Calculated properties

r2SCAN gives polar orthorhombic (Pca21) Hf0.5Zr0.5O2 with Ce on 6.25% of the cation sites ((001) film at -2% biaxial strain, one quasi-random Hf15Zr15Ce2O64 cell, single domain, axis 1 the long one and 3 along the polarization as counted from fluorite) (remark: not checked against measurements) a substrate-clamped piezoelectric constant d33,f in the out-of-plane direction of -1.90 pm/V.

RPBE//rev-vdW-DF2 gives SiCl2CH3 adsorbed on Si-terminated CoSi2(111) (remark: the same calculation in rev-vdW-DF2 missed its lab check) a ΔE_f [CH₄(g)/SiH₄(g)/HCl(g)/H₂(g) reference] of -1.30 eV.

r2SCAN gives an In atom (bonded to 6 O at 2.10 to 2.37 Å) in amorphous InGaZnO₄ quenched at 3 K/ps (defect-free quenched configuration #3) (remark: such values missed their lab check, which had only other elements; a learned potential made the glass) a nuclear quadrupole interaction constant C_Q(¹¹⁵In) of 176 MHz and a quadrupolar asymmetry of 0.58.

HSE06 on r2SCAN geometries gives the prismatic stacking fault on (11-20) in ZnO (P63mc) (with a shift of 1/2[1-101], repeated every 31 Å) (remark: not checked against measurements) a theoretical E_g without the fault of 2.544 eV.

r2SCAN predicts that an O atom (bonded to 1 In, 1 Ga and 1 Zn; 3.70 Å from the defect) at an O vacancy (charge 0; the missing O was bonded to 3 In; nearest metals In at 1.8 Å, In at 2.0 Å, In at 2.6 Å, Ga at 3.4 Å and Ga at 4.0 Å) in amorphous In-Ga-Zn oxide (In:Ga:Zn = 1:2:1) (remark: not checked against measurements; a learned potential made the glass; includes a lasting rearrangement of the glass; with the core hole its sign may differ) has an O 1s BE shift (initial state only) vs. mean O BE of the defect-free film of -0.23 eV and a ΔE_B(O 1s, initial state) with respect to the same site in the defect-free cell of -0.26 eV.

r2SCAN gives a Ga atom (with a share of the trapped electrons; neighbours O at 1.84, 1.89 and 2.03 Å; nearest metal Ga at 2.57 Å; 1.54 Å from the defect) at an O vacancy (charge 0; the missing O was bonded to 3 Ga; nearest metals Ga at 1.4 Å, Ga at 1.5 Å, Ga at 2.3 Å, Ga at 2.7 Å and Ga at 3.4 Å) in amorphous InGaO_x (In/Ga = 1/5) (remark: such values missed their lab check; a learned potential made the glass; includes a lasting rearrangement of the glass) a ⁷¹Ga quadrupole coupling constant (C_Q) of -26.6 MHz and a quadrupolar asymmetry of 0.87.

HSE06 predicts that diffusion of the Ga_{Al}-Vac_{Al} complex in theta-Al₂O₃ (path: the lowest for long-range travel along one line, charge -3) (remark: a rival form or path lies close; not checked against measurements) has a ΔV_m (> 0 if the migration barrier rises under compression) of -1.1 Å³, a rate of change of the diffusion barrier with equibiaxial tensile strain in the (001) plane of -47 meV/% and a strain sensitivity of the diffusion (migration) barrier, ∂E_m/∂ε, uniaxial stress along [100], tension positive of 44 meV/%.

r2SCAN with HSE06 band edges gives Oᵢ in cubic BP (remark: a further charge may be stable; a lower state may be missing) an only stable charge state q of 0.00 e.

PBEsol gives the Ruddlesden-Popper phase Sr₂TiO₄ with 1 La-for-Sr and 1 Sc-for-Ti substitutions per 4 formula units (lowest arrangement found, stress-free, space group P1, the ideal Ruddlesden-Popper cell's axes a ≤ b) (remark: not checked against measurements) a lattice parameter along the a axis of 3.909 Å, a b lattice parameter of 3.915 Å, a unit-cell edge length c of 12.515 Å, a V/f.u. of 95.74 Å³, a mean angle subtended at a shared anion by adjacent octahedral cations of 173.0 degrees and a maximum deviation of the cell angles from 90° of 0.2 degrees.

transition-state theory on r2SCAN+rVV10 with PBEsol's prefactor predicts that the Ir monomer at an A step (square microfacet) on Rh(111) (remark: this method missed its lab check on barriers; the adatom is metastable, as it's lower once it enters or rearranges the surface; the slab's magnetism may be an artefact) has a Γ_hop per path on the terrace at 25 °C of 2.6e+08 s⁻¹, a Γ_hop per path on the terrace at 100 °C of 1.6e+09 s⁻¹, a Γ_hop per path on the terrace at 250 °C of 1.3e+10 s⁻¹ and a Γ_hop per path on the terrace at 400 °C of 4.1e+10 s⁻¹.

harmonic transition-state theory on r2SCAN+rVV10//rev-vdW-DF2 predicts that the decomposition of SiBrCl₂* into SiBrCl* and Cl* over Si/Ti-terminated TiSi₂(131) in the C54 phase (lattice constants ordered a < b < c) (remark: the same calculation in rev-vdW-DF2 missed its lab check on barriers) has a log10 of the forward rate coefficient in s⁻¹ at 200 °C of 10.2, a log10 of the forward rate coefficient in s⁻¹ at 300 °C of 10.6, a log10 of the forward rate coefficient in s⁻¹ at 400 °C of 10.9 and a base-10 logarithm of the per-site reverse rate constant in s⁻¹ at 300 °C and unit coverages of -1.4.

r2SCAN+rVV10 predicts that the reaction SiH4(g) + Cl* → SiH3* + HCl(g) (exchange with a surface group; the two bonds swap partners) at a surface Ge atom on Ge(001) surface with a 2×1 surface unit cell and Cl termination (2.56 nm² surface cell) (remark: not checked against measurements) has an E_a from the adsorbed state of 1.46 eV, a ΔE‡ measured from the infinitely separated reactants of 1.35 eV, an activation energy of the reverse reaction starting from the adsorbed products of 1.33 eV and an overall reaction barrier, maximum energy rise from any state to a subsequent state, including product desorption of 1.46 eV.

LDA gives w-Al₀.₇₅Sc₀.₂₅N with 6.25% O on the anion sublattice and 2.08% compensating vacancies on the cation sublattice ((0001) film, -2% epitaxial strain, one Al₃₅Sc₁₂N₄₅O₃ SQS supercell) (remark: not checked against measurements) an open-circuit longitudinal sound velocity along the c axis of 9.53 km s⁻¹.

r2SCAN predicts that Be_Cu at the (111) CTB in Cu (Fm3̄m, No. 225) (remark: this method missed its lab check) has a Δγ per 1% of sites (dilute random solution estimate) of -1.5 mJ/m².

r2SCAN on r2SCAN+rVV10 geometries gives a Si atom (bonded to 4 F) of gaseous silicon tetrafluoride (SiF4) (isolated gas-phase molecule) a Bader atomic charge q(Si) in the electronic ground state of 3.27 e and a Bader charge on Si in the core-hole state, including the charge of the hole of 3.64 e.

TASK on r2SCAN geometries gives InP:Cd (F-43m, [Cd] = 1.2×10²¹ cm⁻³, 6.25% of the In sublattice) (periodic dopant array, charge state q = 0, cell fixed to the undoped r2SCAN+rVV10 lattice, no SOC) (remark: not checked against measurements) a valence-band shift ΔE_v relative to the undoped crystal, aligned at the host cores of 0.138 eV, a valence-band-edge spectral weight after doping of 96 %, a Cd character at the top of the valence band of 3.6 %, a conduction-band shift ΔE_c relative to the undoped crystal, aligned at the host cores of 0.120 eV, an unfolded spectral weight of the conduction band minimum of 98 % and a Cd share of the CB edge of 1.6 %.

DD-r2SCAN + one-dimensional multiphonon theory with HSE06 coupling predicts that Cr_{Si} in beta-Si₃N₄ (total spin moment of 2 μB in the 0 charge state and 3 μB in the -1 charge state) (remark: from an extrapolated curve; other routes probably dominate; depends on where the coupling is taken; such values missed their lab check badly, and real capture can be far faster) has a σ_p (direct multiphonon, 300 K, q = -1) of 7.2e-23 cm².

r2SCAN+rVV10 gives SiMe3Cl adsorbed on Si(100)-(2×1), with one OH and one H on each dimer, and every OH on the same side of the row (molecular adsorption, coverage 0.85 nm⁻²) a closest H···Cl hydrogen-bonding contact, surface O-H as donor of 2.30 Å, a largest change in Si–Cl bond distance upon adsorption of 0.052 Å and a largest change in Si–C bond distance upon adsorption of -0.011 Å.

HSE06 on r2SCAN geometries gives an O atom (bonded to 1 In, 1 Ga and 1 Zn at 1.81 to 2.10 Å) in amorphous 2:2:1 indium-gallium-zinc oxide (defect-free quenched configuration #2) (remark: such values missed their lab check; a learned potential made the glass; the sign means little, as η is near 1) a ¹⁷O quadrupole coupling constant (C_Q) of -5.35 MHz.

scalar-relativistic r2SCAN gives an isolated neutral H–H atom pair (in the lowest electronic state located) an energy of the highest occupied orbital at an internuclear distance of 0.25 Å of -14.51 eV, an energy of the highest occupied orbital at an internuclear distance of 0.3 Å of -14.02 eV, an energy of the highest occupied orbital at an internuclear distance of 0.35 Å of -13.56 eV, an energy of the highest occupied orbital at an internuclear distance of 0.4 Å of -13.12 eV, an energy of the highest occupied orbital at an internuclear distance of 0.45 Å of -12.70 eV and an energy of the highest occupied orbital at an internuclear distance of 0.5 Å of -12.32 eV.

r2SCAN+rVV10 gives single Cu atom on freestanding 1T-SnS₂ monolayer with one S vacancy in the top S layer (TS for passing through the sheet) a height relative to the layer mid-plane (negative below) of 0.44 Å, an atoms-in-molecules (AIM) charge on Cu of 0.09 e, a site-projected moment of Cu (Hirshfeld scheme) of 0.11 μ_B, a total magnetic moment of 1 μ_B, a nearest-neighbour Cu–S distance of 2.39 Å and a nearest-neighbour Cu–Sn distance of 2.41 Å.

ωB97X-D3(BJ) gives WOCl₄ + H₂ → WH(OH)Cl₄ (addition, gas phase) a first reactant's Hirshfeld charge on tungsten of 0.69 e, a d(H–H) of the reacting bond in the second reactant of 0.76 Å and a H–H Mayer BO (reacting bond of reactant 2) of 1.00.

r2SCAN+SOC + Boltzmann transport with a constant mean free path predicts that lutetium platinum arsenide (LuPtAs) (P6₃/mmc, No. 194) (DFT-r2SCAN optimised crystal structure) (remark: the same calculation in r2SCAN missed its lab check; so anisotropic that a polycrystal's value can lie far from the mean) has a single-band carrier concentration at 295 K from the absolute value of the mean R_H of 1.33 ×10²² cm⁻³ and a μ_H(295 K) per nm of mean free path of 1.66 cm²/Vs.

r2SCAN gives vacancy-assisted Ru migration in tantalum nitride (Ta₂N) (P3̄1m, No. 162) (Ta-substitutional, in a pair with V_Ta, rich limits at Δμ_i = 0 or zero vacancy formation energy, whichever is reached first, without other compounds) (remark: this method missed its lab check; diffusion in real samples may be far faster) an activation energy of diffusion with equilibrium vacancies, Ta-rich of 5.37 eV and an activation energy of diffusion with equilibrium vacancies, N-rich of 3.83 eV.